Simulation summary

Compound; Space group; System; Functional; Remark; Result
Ti3Ir; Fm-3m; -; r²SCAN; -; "DOS near EF (about ±0.2 eV) 1.478 states/eV per atom; mean magnitude of the group velocity on the Fermi surface 3.110 10⁵ m/s"
lanthanum cobalt nitride (La6Co2N); C2/m, No. 12; -; HSE06; -; DOS near EF (about ±0.2 eV) 0.676 states/eV per atom
Ta3Ag2; I4/mmm; (110) surface, 4.7 Å film; HSE06; doubtful; DOS near EF (about ±0.2 eV) 0.516 states/eV per atom
CaAg2Zn2 intermetallic; I4/mmm, No. 139; (100) surface, 6.3 Å film; PBEsol; -; DOS near EF (about ±0.2 eV) 0.389 states/eV per atom
Ta2WMo8 intermetallic; C2/m, No. 12; (001) surface, 6.8 Å film; HSE06; -; DOS near EF (about ±0.2 eV) 0.693 states/eV per atom
Zr2CoGe; P21/m; (010) surface, 11.2 Å film; PBEsol; -; DOS near EF (about ±0.2 eV) 0.853 states/eV per atom
Ta4Au intermetallic; -; (001) thin film, about 11 Å thick ({110} on the underlying cubic axes), with Mo for the outermost Ta; PBEsol; -; DOS near EF (about ±0.2 eV) 0.849 states/eV per atom
Ti4Fe; I4/m; (100) surface, 10.6 Å film; OFR2; -; DOS near EF (about ±0.2 eV) 1.262 states/eV per atom
Mg3Y3AuCu2 intermetallic; P-62m, No. 189; (10-10) surface, 12.8 Å film; rev-vdW-DF2; -; DOS near EF (about ±0.2 eV) 0.896 states/eV per atom
V4N3; I4/mmm; -; r²SCAN; -; DOS near EF (about ±0.2 eV) 0.578 states/eV per atom
Ti2Rh3Cu intermetallic; -; (10-10) thin film, about 7 Å thick ({211} on the underlying cubic axes), with Au for the outermost Cu; HSE06; -; DOS near EF (about ±0.2 eV) 0.547 states/eV per atom
TaPd; P4/mmm; (101) surface, 11.5 Å film; PBEsol; -; DOS near EF (about ±0.2 eV) 0.976 states/eV per atom
CrIr3; Pm-3m; (111) surface, 6.5 Å film; HSE06; -; "DOS near EF (about ±0.2 eV) 0.608 states/eV per atom; maximum spin magnetic moment on a single atom 3.340 Bohr magnetons"
Ag6Al intermetallic; R-3, No. 148; (11-20) surface, 7.6 Å film; LDA; -; DOS near EF (about ±0.2 eV) 0.360 states/eV per atom
MgAu4CuAl2; R-3m; -; HSE12; -; DOS near EF (about ±0.2 eV) 0.199 states/eV per atom
Pt3Ag2 intermetallic; P-3m1, No. 164; (0001) surface, 11.8 Å film; SOGGA; -; DOS near EF (about ±0.2 eV) 0.698 states/eV per atom
vanadium nitride (V3N2); R-3c, No. 167; (0001) surface, 7.1 Å film; PBEsol; -; DOS near EF (about ±0.2 eV) 0.891 states/eV per atom
iron cobalt nitride (Fe6Co2N); I4/mmm, No. 139; -; PBEsol; -; "DOS near EF (about ±0.2 eV) 0.925 states/eV per atom; spin polarization near the Fermi level -35.50 %; Hill-averaged shear modulus GH 92.82 GPa; Young's modulus (Voigt–Reuss–Hill average) 240.9 GPa; c11 259.9 GPa; c12 127.8 GPa"
Pd3Sn4 intermetallic; R-3m, No. 166; (10-11) surface, 7.3 Å film; r²SCAN; doubtful; DOS near EF (about ±0.2 eV) 0.414 states/eV per atom
ScAlGe; C2/m; (100) surface, 8.2 Å film; HSE12+SOC; -; DOS near EF (about ±0.2 eV) 0.289 states/eV per atom
iron aluminum silicide (Fe8Al2Si); C2/m, No. 12; (100) surface, 10.0 Å film; r²SCAN; -; "DOS near EF (about ±0.2 eV) 0.654 states/eV per atom; spin polarization near the Fermi level -48.65 %; maximum spin magnetic moment on a single atom 2.893 Bohr magnetons"
BiTeSe4; P2/m, No. 10; -; optB86b-vdW; -; DOS near EF (about ±0.2 eV) 0.512 states/eV per atom
MgScRhPd intermetallic; F-43m, No. 216; (110) surface, 6.7 Å film; PBEsol; -; DOS near EF (about ±0.2 eV) 0.494 states/eV per atom
cobalt zinc germanide (Co3Zn2Ge2); -; (0001) thin film, about 13 Å thick (on the ordered crystal's own axes), with Hg for the outermost Zn; r²SCAN; -; DOS near EF (about ±0.2 eV) 0.654 states/eV per atom